1. hexagonal ZnS, chromium-on-zinc substitution (Cr_{Zn}), 5.56% Cr-doped: optB88-vdW total spin magnetic moment of the cell 4 Bohr magnetons, largest on-site spin moment 3.730 Bohr magnetons
2. Sc4SnGeN in No. 63: PET-MAD-S 1.6 (machine-learned potential) bulk modulus B_0 90 GPa
3. CaIr2Ge2 in No. 139, neutral argon interstitial (Ar_{i}), 25-atom simulation cell, with respect to the elemental phases: mBEEF (remark: doubtful: it includes the strain energy of another functional's geometry) formation energy 7.50 eV
4. RhPdAs, slab model of the (100) surface, thickness ≈ 8 Å, indices referred to the ordered cell: r2SCAN DOS within ~0.2 eV of E_F 0.489 states/eV per atom
5. Pd12Zn3Bi in No. 123, magnesium-on-zinc substitution (Mg_{Zn}) (site 2 of 2), 1 out of 6: AM05 DOS within ~0.4 eV of E_F 0.769 states/eV per atom
6. CaYAuGe (110) in No. 216, 10.1 Å thick layer: r2SCAN WF 3.28 eV
7. Ti3Co2Cu, (110) film, about 8 Å thick: PBEsol DOS within ~0.2 eV of E_F 1.053 states/eV per atom, DOS spin polarization near E_F 12.61 %, largest on-site spin moment 0.327 Bohr magnetons
8. LaUAs2 (110) in No. 123, 8.8 Å thick layer: HSE06 DOS within ~0.2 eV of E_F 0.154 states/eV per atom, DOS spin polarization near E_F 70.24 %, largest on-site spin moment 2.527 Bohr magnetons
9. Ir3Rh in P63/mmc: PBEsol+DMFT maximum dynamically screened moment of a d shell in the paramagnetic state 0.100 Bohr magnetons, max. instantaneous d moment 1.294 Bohr magnetons, m*/m_band 1.040
10. Cu2GeSe3 in Cmc21, I substituting for Se (next to 3 Cu and 1 Ge), 1 in 18: PBEsol calculated electronic gap between occupied and empty levels 0.000 eV
11. Fr2MgF4 in No. 139: HISS (remark: doubtful) hole effective mass (harmonic mean over directions) 1.773 m0
12. ZrMnPt2 in No. 139, neutral vacant manganese site (Va_{Mn}), 32-atom simulation cell, with respect to the elemental phases: PET-OMat-S (machine-learned potential) formation energy 0.59 eV
13. LaSnO (100) in No. 129, 10.1 Å thick layer: HSE06 (remark: doubtful) DOS within ~0.2 eV of E_F 0.186 states/eV per atom
14. RbVO3 in Pbcm, (010) surface, 11.3 Å film: HSE06 (remark: doubtful: the run may have ended in a false, metastable or unconverged electronic or spin state) ionisation energy 7.30 eV
15. Ba4CuAu2Zn in No. 8: PET-OMAD-S (machine-learned potential) θ_D from elastic constants 131.5 K
16. Hf3Zn3N in No. 227: PBEsol formation energy from the elements -0.78 eV per atom
17. In3Ga4AsSb6 in No. 8, neutral indium on the antimony site (In_{Sb}) (site 3 of 6), supercell size: 42 atoms: r2SCAN calculated electronic gap between occupied and empty levels 0.000 eV
18. La5As4Bi (110) in No. 139, 9.3 Å thick layer: r2SCAN (remark: doubtful: the gap is so narrow that the bands may be crossed or inverted) calculated band gap 0.03 eV
19. Cd5S2Se3 (100) in No. 44, 8.5 Å thick layer: LDA ionisation energy 6.04 eV
20. HfZrCu6 (11-20) in No. 148, 11.1 Å thick layer: r²SCAN+D3(BJ)-ATM WF 4.76 eV
21. Mg8Au3Bi2 (010) in No. 65, 14.6 Å thick layer: HSE12s calculated band gap 0.00 eV
22. Ni4Cu3Zn in I4/mmm, Ga substituting for Zn, 1 in 4: r2SCAN lattice parameter a 3.971 Å, lattice constant c 11.21 Å, mean dopant-site bond length (CN = 8) 2.421 Å, per-atom volume change ΔV/V_0 0.082 %
23. In5S8 in No. 119, neutral vacant sulfur site (Va_{S}) (4-fold site), 26-atom supercell, S-rich conditions: r2SCAN formation energy -0.90 eV
24. Sc2Pd2Pb in No. 127, neutral vacant lead site (Va_{Pb}), 30-atom simulation cell, with respect to the elemental phases: PET-MAD-S 1.6 (machine-learned potential) formation energy 2.33 eV